Calculated properties

free-standing (110) slab of tetragonal (P42/nmc) Hf0.5Zr0.5O2 with 4 cation layers, indexed with a = 3.6 Å, b = 3.6 Å, c = 5.2 Å, alternating Hf/Zr layers, coverage of 2 H2O per 26 Å² surface cell on each side; HSE06 on r²SCAN+rVV10 geometries (remark: the same calculation in r2SCAN+rVV10 missed its lab check; the bare film was held to its symmetry); binding energy per adsorbed H2O relative to the pristine film (negative for favorable binding) -1.761 eV
free-standing (001) slab of tetragonal (P42/nmc) ZrO2 with 4 cation layers, 2 adsorbed H2O per face per 26 Å² surface unit cell, indices based on a 3.6 × 3.6 × 5.2 Å unit cell; PBEsol on r²SCAN+rVV10 geometries (remark: the same calculation in r2SCAN+rVV10 missed its lab check; the film left that phase as it relaxed, and what it became depends on the search); binding energy per adsorbed H2O relative to the pristine film (negative for favorable binding) -1.304 eV
slab model of the orthorhombic Pca21 HfO2 (011) surface (free-standing, 8 cation layers), polar c axis, 1 O replaced with F (2 F per O) on each face of a 37 Å² surface cell; LDA on r²SCAN+rVV10 geometries (remark: not checked against measurements; includes the effect of the field from its faces' net charge; it may have no barrier to the lower form; rough, as the bare film leaves this phase; only metastable); ΔE_rxn per O exchanged for 2 F (clean-slab reference, HF consumed, H2O formed, negative if favored) -2.160 eV